Calculated properties

crystal, case, theory, remark, E_VBM − E_vac for the upper half of the slab [eV], CBM of the slab's upper half vs. vacuum [eV]
"GaN(0001) having three Ga–NH2 and one Ga–NH3 per four top-layer Ga atoms, with 2.9 Ga–NH2 per nm² then converted to Ga–Cl", 1.05 nm² slab cell, HSE06//r2SCAN+rVV10, the polar slab has an unscreened field, -6.55, -2.30